First-principles data

Mg5NbO6 [#12]
functional: r²SCAN
remark: doubtful: a missing or small moment may come from starting with too little spin, or none
mean distance d_avg of the 6 nearest atoms from the Nb site: 2.231 angstrom

NbSn2S3Te2Se [#8]
functional: rev-vdW-DF2
mean distance d_avg of the 6 nearest atoms from the Nb site: 2.577 angstrom

Nb4S6TeSe [#6]
functional: r²SCAN+D3(BJ)
mean distance d_avg of the 6 nearest atoms from the Nb site: 2.530 angstrom

Nb2As2P [#8]
functional: r²SCAN
mean distance d_avg of the 6 nearest atoms from the Nb site: 2.583 angstrom

TiNbSe2Te2 [C2/m]
functional: r²SCAN+D3(BJ)
mean distance d_avg of the 6 nearest atoms from the Nb site: 2.696 angstrom

Hf2NbSe6 [#12]
functional: rev-vdW-DF2
mean distance d_avg of the 6 nearest atoms from the Nb site: 2.627 angstrom

double perovskite Ca2LaNbO6
functional: r²SCAN
mean distance d_avg of the 6 nearest atoms from the Nb site: 2.005 angstrom

NbPt2Se6 [#12]
functional: r²SCAN+D3(BJ)
mean distance d_avg of the 6 nearest atoms from the Nb site: 2.602 angstrom

NbSnPt2S8 [#10]
functional: r²SCAN+rVV10
mean distance d_avg of the 6 nearest atoms from the Nb site: 2.482 angstrom

Nb2GaCl6 [#12]
functional: r²SCAN+rVV10
mean distance d_avg of the 6 nearest atoms from the Nb site: 2.511 angstrom